Simulation summary

At the MACE-MPA-0 (machine-learned potential) level, Ni substituting for Mn in theta-MnN (I4/mmm) (1 in 16) shows a substitutional energy of 1.56 eV.
At the mBEEF level, a (010) film of Sr5Si4 (about 7 Å thick) shows a calculated bandgap of 0.00 eV.
At the PBEsol level, the (110) surface plane of ScMnRh2 (Fm-3m) (t_film = 4.4 Å) (remark: doubtful) shows a spin polarization near the Fermi level of 30.28 %.
According to HSE06, SrZn (Pnma) has a density of electronic states g(E) within roughly 0.2 eV on either side of the Fermi level of 0.683 states/eV per atom.